DFT results

Q: What does one-shot HSE06 on r2SCAN+rVV10 orbitals and geometries give for a substrate-free ZrO2 film with a thickness of 8 cation layers, cut parallel to the (011) plane of the polar Pca21 crystal (polar axis c, with 1 × (3 O replaced by 2 N) on each face per 38 Å² cell) (remark: not checked against measurements; includes the effect of the field from its faces' net charge; the bare film is only metastable)?
A: The ΔE per 3 O → 2 N substitution (vs. bare film, NH3 in, H2O out, negative if favorable) is 3.667 eV.

Q: What does r2SCAN on r2SCAN+rVV10 geometries give for a free-standing (111) slab of nonpolar orthorhombic (Pbcn) HfO2 with 5 cation layers (indexed on a 4.9 × 5.7 × 5.2 Å cell, with 2 H2O taken up on each face per 48 Å² cell) (remark: the same calculation in r2SCAN+rVV10 missed its lab check; the bare film is only metastable; it may have no barrier to the lower form; only metastable)?
A: The average adsorption energy E_ads per H2O molecule, referenced to the clean slab (negative if favourable) is -1.864 eV.